Bi$_{6}$MgO$_{8}$(SO$_{4}$)$_{2}$ (C2, #5), Sn incorporated on the Bi sublattice, crystallographic site 4c, frac. coords. [0.15, 0.51, 0.65] by DD-RSH-CAM → transition level above valence band (+1/0) 2.08 eV, transition level below conduction band (+1/0) 3.28 eV, transition level above valence band (0/-1) 2.78 eV, transition level below conduction band (0/-1) 2.58 eV
monoclinic hafnia, S incorporated on the O sublattice complexed with a N interstitial defect by DFT-HSE06 (remark: S_O–N_i(-1) can rearrange into a lower defect; S_O–N_i(-3) may not be converged; S_O–N_i can rearrange into a lower defect; a level of S_O–N_i may be missing) → transition level above valence band (-1/-3) 3.58 eV, transition level below conduction band (-1/-3) 2.10 eV
MgBeSn$_{2}$P$_{4}$ (I$\bar{4}$, #82), O incorporated on the P sublattice by DFT-HSE06 → transition level above valence band (+1/0) 0.62 eV, transition level below conduction band (+1/0) 1.26 eV, transition level above valence band (0/-1) 0.91 eV, transition level below conduction band (0/-1) 0.97 eV
boron trioxide-II, vacant O site, Wyckoff position 4a (0, 0.25, 0.93) by r2SCAN with HSE06 band edges (remark: further charges may be stable) → transition level above valence band (+2/0) 3.66 eV, transition level below conduction band (+2/0) 6.98 eV, transition level above valence band (0/-1) 7.03 eV, transition level below conduction band (0/-1) 3.61 eV
Mg$_{2}$ZnSe$_{2}$S (Cmc2$_{1}$, #36), H interstitial defect by r2SCAN with HSE06 band edges → transition level above valence band (+1/-1) 2.07 eV, transition level below conduction band (+1/-1) 1.47 eV
4H-silicon carbide, S incorporated on the C sublattice complexed with a C self-interstitial by DFT-HSE06 (remark: S_C–C_i(0) has rearranged away from the named sites; S_C–C_i(-1) has rearranged away from the named sites) → transition level above valence band (0/-1) 3.03 eV, transition level below conduction band (0/-1) 0.11 eV
carbon (Fd$\bar{3}$m, #227), F interstitial defect by DFT-HSE06 → transition level above valence band (+1/0) 3.60 eV, transition level below conduction band (+1/0) 1.71 eV
ScWN3 (R3c), Mg on Sc's site by DFT-HSE06 → transition level above valence band (+3/-1) 1.17 eV, transition level below conduction band (+3/-1) 1.27 eV
argutite (germania), Sb incorporated on the Ge sublattice by r2SCAN with HSE06 band edges (remark: further charges may be stable) → transition level above valence band (+1/0) 3.71 eV, transition level below conduction band (+1/0) 0.02 eV
BaIn$_{2}$O$_{4}$ (P2$_{1}$/c, #14), O self-interstitial by DFT-HSE06 (remark: further charges may be stable) → transition level above valence band (0/-2) 1.95 eV, transition level below conduction band (0/-2) 0.83 eV
CdGa$_{4}$As$_{4}$S (R3m, #160), vacant As site, Wyckoff position 3a (0, 0, 0.05) by DD-RSH-CAM (remark: further charges may be stable) → transition level above valence band (+3/+1) 0.25 eV, transition level below conduction band (+3/+1) 1.18 eV, transition level above valence band (+1/-1) 1.10 eV, transition level below conduction band (+1/-1) 0.33 eV
sinoite (disilicon dinitride oxide), Al incorporated on the Si sublattice complexed with a H interstitial defect by DFT-r2SCAN → transition level above valence band (0/-2) 4.04 eV
HgCd$_{2}$S$_{3}$ (Cc, #9), Li incorporated on the Hg sublattice by DD-RSH-CAM (remark: further charges may be stable) → transition level above valence band (+1/-1) 0.49 eV, transition level below conduction band (+1/-1) 1.45 eV
SrAg$_{2}$SiS$_{4}$ (I222, #23), H interstitial defect by DFT-HSE06 → transition level above valence band (+1/-1) 0.48 eV, transition level below conduction band (+1/-1) 1.23 eV
ordered Hg$_{0.5}$Cd$_{0.5}$S (Pna2$_{1}$, #33), F incorporated on the S sublattice, Wyckoff position 4a (0.08, 0.62, 0.63) by DFT-HSE06 → transition level above valence band (+1/0) 1.32 eV, transition level below conduction band (+1/0) 0.00 eV
Ag2InBS4 (I-4), Si on B's site by DFT-HSE06 → transition level above valence band (+1/0) 2.12 eV, transition level below conduction band (+1/0) 0.03 eV